Simulation summary

pristine monoclinic HfO2(-111), surface Hf atom (bonded to 5 O, and to C of the adsorbate; 1.0 Å below the adsorbate-free surface's top heavy atom) beside reacted CF2 (split into CF (on Hf and O) and F (on Hf)), coverage 0.76 per nm²
functional: PBEsol ΔSCF on r²SCAN+rVV10 geometries
remark: its lab check passed, but had no case like this; its calibration, in a metal, may not carry over; other products may be lower; less sure for a transition metal in a compound
Hf 4f7/2 BE (vs. E_vac of the adsorbate-free surface, one-point calibration to experiment): 21.17 eV